HSE predicts that a (110)-oriented surface of CuZn2AlSe4 in No. 121 (terminated by Zn2Se2 over CuAlSe2, from the bulk band edges) has a CBM depth below vacuum of 3.81 eV.
HSE gives the (010) surface of Y2As4O9 in P-1 (ending in YO over AsO, from the bulk band edges) a CBM depth below vacuum of 2.05 eV.
r²SCAN+rVV10 gives a (110)-oriented surface of As2SeS2 in No. 14 (terminated by half a plane of S over As, half a plane of S, As, S, As, half a plane of S and Se, from the bulk band edges) a CBM depth below vacuum of 4.49 eV.
HSE predicts that a (010)-oriented surface of MgSnAsP in No. 9 (terminated by SnAsP over Mg, from the bulk band edges) has a CBM depth below vacuum of 3.95 eV.
r²SCAN+rVV10 predicts that a (010)-oriented surface of ordered Hg0.5Cd0.5S in No. 33 (terminated by HgCdS2 over HgCdS2, from the bulk band edges) has a CBM depth below vacuum of 5.16 eV.
r²SCAN predicts that a (100)-oriented surface of YB3O6 in No. 72 (terminated by 2 O over B, from the bulk band edges) has a CBM depth below vacuum of 1.33 eV.
HSE predicts that a (100)-oriented surface of Tl2Cu(SeO4)2·6H2O in No. 14 (terminated by 2 O over Tl, from the bulk band edges) has a CBM depth below vacuum of 3.28 eV.
r²SCAN predicts that the (101) surface of Cu2MgGeSe4 in I-42m (ending in Cu over Se, from the bulk band edges) has a CBM depth below vacuum of 4.98 eV.
HSE gives a (001)-oriented surface of CuIn3P2Te2 in No. 115 (terminated by half a plane of Cu over Te, from the bulk band edges) a CBM depth below vacuum of 4.23 eV.
HSE gives the (001) surface of AgInAl4Te8 in C2 (ending in Te over AgAl, from the bulk band edges) a CBM depth below vacuum of 4.97 eV.
HSE gives the (01-18) surface of HgCdSeS in R3m (ending in CdS (out of HgCdSeS) over HgCdSeS, from the bulk band edges) a CBM depth below vacuum of 5.40 eV.
r²SCAN predicts that the (010) surface of Dy3InS6 in Pnnm (ending in half a plane of In over S, from the bulk band edges) (remark: 4f levels left out) has a CBM depth below vacuum of 5.05 eV.
r²SCAN+rVV10 predicts that a (100)-oriented surface of Ba2LaAlSe5 in No. 36 (terminated by Ba2LaAlSe5 over Ba2LaAlSe5, from the bulk band edges) has a CBM depth below vacuum of 2.95 eV.
r²SCAN+rVV10 predicts that a (001)-oriented surface of Ba2P7Cl in No. 11 (terminated by P over P and Ba, from the bulk band edges) has a CBM depth below vacuum of 3.04 eV.
HSE predicts that the (100) surface of PbAl2O4 in Ama2 (ending in AlO over O, from the bulk band edges) has a CBM depth below vacuum of 2.51 eV.
HSE predicts that the (001) surface of Rb2BeF4 in Pnma (ending in Rb over 2 F, from the bulk band edges) has a CBM depth below vacuum of -0.92 eV.
HSE predicts that the (01-12) surface of BaCo2(PO4)2 in R-3 (ending in O over Co, from the bulk band edges) has a CBM depth below vacuum of 2.57 eV.
r²SCAN gives the (110) surface of Ag2HgGeSeS3 in Cm (ending in half a plane of Hg over S, from the bulk band edges) a CBM depth below vacuum of 5.07 eV.
r²SCAN+U predicts that the (0001) surface of Cr2O3 in R-3c (ending in Cr over 3 O, from the bulk band edges) has a CBM depth below vacuum of 2.06 eV. When Cr2O3 (R-3c) is measured, the electron affinity is 3.93 eV.
HSE gives a (100)-oriented surface of ScNbIr2Sb2 in No. 31 (terminated by ScNbIr2Sb2 over ScNbIr2Sb2, from the bulk band edges) a CBM depth below vacuum of 3.25 eV.
r²SCAN gives a (100)-oriented surface of In2TiO5 in No. 62 (terminated by O over In, O, O and InTi, from the bulk band edges) a CBM depth below vacuum of 4.53 eV.
HSE gives a (001)-oriented surface of YPS in No. 62 (terminated by S over S and Y, from the bulk band edges) a CBM depth below vacuum of 4.95 eV.
r²SCAN gives a (001)-oriented surface of CdZnSi2As4 in No. 82 (terminated by half a plane of CdSi over 2 As, from the bulk band edges) a CBM depth below vacuum of 3.36 eV.
HSE gives a (010)-oriented surface of IOF3 in No. 19 (terminated by F over F, I and O, from the bulk band edges) a CBM depth below vacuum of 4.10 eV.
r²SCAN+rVV10 gives a (001)-oriented surface of ZnSnSb2 in No. 122 (terminated by half a plane of Sb over ZnSn, from the bulk band edges) a CBM depth below vacuum of 4.39 eV.
HSE predicts that a (101)-oriented surface of Ca3Ga2O6 in No. 139 (terminated by GaO over O, from the bulk band edges) has a CBM depth below vacuum of 2.49 eV.
r²SCAN+U gives the (010) surface of ScV2O6 in Cm (ending in ScV2O6 over ScV2O6, from the bulk band edges) a CBM depth below vacuum of 5.14 eV.
HSE gives the (101) surface of NaBC4O8 in Cmcm (ending in half a plane of O over half a plane of O, half a plane of C, half a plane of NaB, half a plane of C, half a plane of O, half a plane of O and 2 O, from the bulk band edges) a CBM depth below vacuum of 3.58 eV.
r²SCAN gives a (0001)-oriented surface of SrNb2O3(PO4)2 in No. 166 (terminated by half a plane of Sr over O, from the bulk band edges) a CBM depth below vacuum of 3.26 eV.
HSE predicts that a (112)-oriented surface of Sr5Sb3F in No. 140 (terminated by 2 Sr over Sr, from the bulk band edges) has a CBM depth below vacuum of 1.43 eV.
HSE predicts that a (001)-oriented surface of Cs2WO4 in No. 62 (terminated by O over CsWO, from the bulk band edges) has a CBM depth below vacuum of 1.41 eV.
HSE gives a (001)-oriented surface of KCa(NH2)3 in No. 14 (terminated by H over NH (out of NH3), 2 H (out of NH3), N and K, from the bulk band edges) a CBM depth below vacuum of 1.37 eV.